DFT results

fluorinated monoclinic HfO2(001), with 7.6 bridging F per nm², Cl atom (in ClF2; bonded to 2 F, and to O of the surface) of reacted ClF3 (split into ClF2 (on O) and F (on Hf)), coverage 0.95 per nm² | r²SCAN on r²SCAN+rVV10 geometries (remark: one of several forms of this termination; the surface is metastable, as it has a lower form; other products may be lower; less sure, as electrons probably drifted into a level that the hole pulls down) | net Bader charge of the core-ionized chlorine atom, core-hole charge included 1.21 e | Bader electrons gained by the adsorbate upon core-hole creation (overestimates the charge transfer) 0.47
additional Cl atom in a-Ru70Ta30, in one cell, at the most stable site, with nearby atoms Ru 2.30, Ru 2.35, Ru 2.41, Ta 2.51, Ta 2.59, Ru 2.74, Ta 3.00, Ta 3.06 Å away | r²SCAN (remark: a most stable site has a host atom moved to another place, and a lower one may have been missed; a learned potential made the glass) | Bader charge on Cl -0.70 e | approximate partial volume of Cl 13.4 Å3 | largest displacement of any host atom (here Ru) 1.57 angstrom
pristine gold (111) substrate, Cl atom (in ClH2Si; bonded to Si) of the adsorbed product of the step SiH2Cl2 → SiH2Cl* + Cl*, at a coverage of 0.86/nm² | r²SCAN on r²SCAN+rVV10 geometries (remark: the real surface's full reconstruction is left out; the product may have lower forms) | ground-state partial charge on Cl from Bader analysis -0.75 e | net Bader charge of the core-ionized chlorine atom, core-hole charge included -0.04 e | Bader electrons gained by the adsorbate upon core-hole creation (overestimates the charge transfer) 0.65
pristine wurtzite ZnO(10-10), Cl atom (bonded to 2 Zn of the surface; Cl-surface Zn 2.25 to 2.47 Å) of the adsorbed product of the step TiCl3* → TiCl2* + Cl* (earlier: TiCl4 dissociates at its bond to Cl), at a coverage of 0.75/nm² | r²SCAN on r²SCAN+rVV10 geometries (remark: the product may have lower forms) | ground-state partial charge on Cl from Bader analysis -0.59 e | net Bader charge of the core-ionized chlorine atom, core-hole charge included 0.06 e | Bader electrons gained by the adsorbate upon core-hole creation (overestimates the charge transfer) 0.27
clean (110) surface of In0.5Ga0.5As, Cl atom (bonded to Cl) of intact adsorbed Cl2, at a coverage of 0.69/nm² | r²SCAN on r²SCAN+rVV10 geometries (remark: the alloy is an ordered stand-in; at best metastable, as a reacted form is lower; less sure, as electrons probably drifted into a level that the hole pulls down) | net Bader charge of the core-ionized chlorine atom, core-hole charge included 0.08 e | Bader electrons gained by the adsorbate upon core-hole creation (overestimates the charge transfer) 0.71
pristine rhodium (111) substrate, Cl atom (in Cl2MoO; bonded to Mo) of reacted MoOCl4 (split into Cl2MoO (on Rh) and 2 × Cl (on Rh)), at a coverage of 1.01/nm² | r²SCAN on r²SCAN+rVV10 geometries (remark: other products may be lower) | ground-state partial charge on Cl from Bader analysis -0.50 e | net Bader charge of the core-ionized chlorine atom, core-hole charge included 0.03 e | Bader electrons gained by the adsorbate upon core-hole creation (overestimates the charge transfer) 0.87
a-SiO2 (4.1 OH/nm²), Cl atom (in Cl3Nb; bonded to Nb; accepting an H bond from O; Cl-Nb 2.34 Å; one of 2 alike) of the adsorbed product of the step O-H* + O-NbCl4* → (O)2NbCl3* + HCl (earlier: NbCl5 binds at O-H and loses Cl as HCl), at a coverage of 0.69/nm² | r²SCAN on r²SCAN+rVV10 geometries (remark: one small patch, and a learned potential made the glass; the surface is metastable, as it has a lower form; the product may have lower forms) | ground-state partial charge on Cl from Bader analysis -0.54 e | net Bader charge of the core-ionized chlorine atom, core-hole charge included 0.10 e | Bader electrons gained by the adsorbate upon core-hole creation (overestimates the charge transfer) 0.22 | range of initial-state Cl 2p3/2 core-level shifts among like atoms (max − min) 0.35 eV
p(2×1)-O/Mo(110) (0.5 ML, threefold hollow), Cl atom (bonded to W; Cl-W 2.29 Å) of intact adsorbed WCl5, at a coverage of 0.89/nm² | r²SCAN on r²SCAN+rVV10 geometries (remark: partly dissociated, with a bond stretched by over 18%; at best metastable, as a reacted form is lower; may include a change of magnetic state) | net Bader charge of the core-ionized chlorine atom, core-hole charge included 0.06 e | Bader electrons gained by the adsorbate upon core-hole creation (overestimates the charge transfer) 0.68
bare Si0.5Ge0.5(100), with buckled dimers (p(2×2)), Cl atom (bonded to Hf, and to Si of the surface; one of 2 alike) of intact adsorbed HfCl4, coverage 0.82 per nm² | r²SCAN on r²SCAN+rVV10 geometries (remark: one random arrangement of the alloy) | ground-state partial charge on Cl from Bader analysis -0.69 e | net Bader charge of the core-ionized chlorine atom, core-hole charge included -0.04 e | Bader electrons gained by the adsorbate upon core-hole creation (overestimates the charge transfer) 0.26
bare anatase-phase TiO2 (101) substrate, Cl atom (bonded to Si, and to Ti of the surface) of intact adsorbed SiMe3Cl, at a coverage of 0.86/nm² | r²SCAN on r²SCAN+rVV10 geometries (remark: at best metastable, as a reacted form is lower) | ground-state partial charge on Cl from Bader analysis -0.76 e | net Bader charge of the core-ionized chlorine atom, core-hole charge included -0.01 e | Bader electrons gained by the adsorbate upon core-hole creation (overestimates the charge transfer) 0.10
pristine copper (111) substrate, Cl atom (in Cl3Mo; bonded to Mo, and to Cu of the surface; one of 2 alike) of the adsorbed product of the step MoCl4* → MoCl3* + Cl* (earlier: MoCl5 dissociates at its bond to Cl), at a coverage of 1.14/nm² | r²SCAN on r²SCAN+rVV10 geometries (remark: the product may have lower forms) | ground-state partial charge on Cl from Bader analysis -0.54 e | net Bader charge of the core-ionized chlorine atom, core-hole charge included -0.03 e | Bader electrons gained by the adsorbate upon core-hole creation (overestimates the charge transfer) 0.74 | range of initial-state Cl 2p3/2 core-level shifts among like atoms (max − min) 0.12 eV
amorphous Ta2O5 with 4.7 OH per nm², Cl atom (bonded to Mo; accepting an H bond from O; Cl-Mo 2.42 Å) of intact adsorbed MoO2Cl2, coverage 0.79 per nm² | r²SCAN on r²SCAN+rVV10 geometries (remark: one small patch, and a learned potential made the glass; the surface is metastable, as it has a lower form) | ground-state partial charge on Cl from Bader analysis -0.60 e | net Bader charge of the core-ionized chlorine atom, core-hole charge included 0.06 e | Bader electrons gained by the adsorbate upon core-hole creation (overestimates the charge transfer) 0.21